Computed values

Formula	Method	Remark	Minimum energy thermochemically required for the reaction at 0 K [eV]
gas-phase negative ion formation via e⁻ + SnI2 → SnI + I⁻	B2GP-PLYP-D3(BJ)//ωB97X-D3(BJ)	not checked against measurements	-0.21
gas-phase ion-pair formation e⁻ + GaMe(NH2) → GaMe⁺ + NH2⁻ + e⁻	CCSD(T)//ωB97X-D3(BJ)	not checked against measurements	9.27
electron-impact cracking of TiF4(OH2) gas to TiF3(OH2)⁺ + F + 2e⁻	B2GP-PLYP-D3(BJ)//ωB97X-D3(BJ)	not checked against measurements	12.92
electron-induced dipolar dissociation of gaseous WH5 into H⁻ and WH4⁺	B2GP-PLYP-D3(BJ)//ωB97X-D3(BJ)	not checked against measurements	10.66
gas-phase negative ion formation via e⁻ + TiCl2Br2 → TiCl2Br + Br⁻	ωB97M-V//ωB97X-D3(BJ)	not checked against measurements; unsure, as CCSD(T) disagrees	-0.39
gas-phase dissociative ionization e⁻ + MoCl4(NEtMe) → MoCl4⁺ + NEtMe + 2 e⁻	PBE0-D3(BJ)//ωB97X-D3(BJ)	not checked against measurements	10.56
electron-impact cracking of LaCl3(AsH3) gas to LaCl2(AsH3)⁺ + Cl + 2e⁻	CCSD(T)//ωB97X-D3(BJ)	not checked against measurements	10.78
the gas-phase ion-pair formation e⁻ + AlCl2 → AlCl⁺ + Cl⁻ + e⁻	r2SCAN-D4//ωB97X-D3(BJ)	not checked against measurements	8.74
electron-impact cracking of HfF4(AsH3) gas to HfF3(AsH3)⁺ + F + 2e⁻	B2GP-PLYP-D3(BJ)//ωB97X-D3(BJ)	not checked against measurements	13.05
neutral loss of NH2 on electron ionization of gaseous GeF(NH2) (products: GeF⁺ + NH2 + 2 e⁻)	r2SCAN-D4//ωB97X-D3(BJ)	not checked against measurements	11.40
gas-phase ion-pair formation e⁻ + ScCl2(NHMe) → ScCl2⁻ + NHMe⁺ (rearranged) + e⁻	PBE0-D3(BJ)//ωB97X-D3(BJ)	not checked against measurements	8.68
dipolar dissociation (DD) channel e⁻ + Si(OH)4 → [OH]⁻ + [Si(OH)3]⁺ + e⁻ (gas phase)	B2GP-PLYP-D3(BJ)//ωB97X-D3(BJ)	not checked against measurements	10.76
ReO⁻ + NH2 channel of dissociative attachment to ReO(NH2) in the gas phase	B2GP-PLYP-D3(BJ)//ωB97X-D3(BJ)	not checked against measurements	2.79
gas-phase dissociative electron attachment e⁻ + Cu(OtBu) → Cu⁻ + OtBu	PBE0-D3(BJ)//ωB97X-D3(BJ)	not checked against measurements	1.33
the gas-phase dissociative ionization e⁻ + ZrF4(PH3) → ZrF3(PH3) + F⁺ + 2 e⁻	PBE0-D3(BJ)//ωB97X-D3(BJ)	not checked against measurements	23.95
the gas-phase dissociative electron attachment e⁻ + SiH2FCl → SiH2Cl + F⁻	PBE0-D3(BJ)//ωB97X-D3(BJ)	not checked against measurements	3.10
gas-phase dissociative ionization e⁻ + MoCpH(CO) → MoCp(CO) + H⁺ + 2 e⁻	B2GP-PLYP-D3(BJ)//ωB97X-D3(BJ)	not checked against measurements; a ground state's spin is unsure; spin-contaminated	16.27
electron attachment to an isolated TiCl3(NSi2H6) molecule with dissociation into neutral TiCl3 and the NSi2H6⁻ anion	B2GP-PLYP-D3(BJ)//ωB97X-D3(BJ)	not checked against measurements	1.18
gas-phase ion-pair formation e⁻ + BHEt → BEt⁺ (rearranged) + H⁻ + e⁻	CCSD(T)//ωB97X-D3(BJ)	not checked against measurements	11.01
the gas-phase ion-pair formation e⁻ + ZnEt(NHMe) → Zn(NHMe)⁻ + C2H5⁺ + e⁻	r2SCAN-D4//ωB97X-D3(BJ)	not checked against measurements	9.83
reaction GeH2(NH2)(g) + e⁻ → GeH(NH2)⁻(g) + H(g)	ωB97M-V//ωB97X-D3(BJ)	not checked against measurements	1.54
gas-phase negative ion formation via e⁻ + TaF2(OH) → TaF(OH) + F⁻	r2SCAN-D4//ωB97X-D3(BJ)	not checked against measurements; a ground state's spin is unsure	3.23
gas-phase negative ion formation via e⁻ + ZnHF → ZnH + F⁻	PBE0-D3(BJ)//ωB97X-D3(BJ)	not checked against measurements	2.08
gas-phase dissociative ionization e⁻ + Mn(allyl)2 → Mn(allyl)⁺ + allyl + 2 e⁻	ωB97M-V//ωB97X-D3(BJ)	not checked against measurements; a ground state's spin is unsure	8.86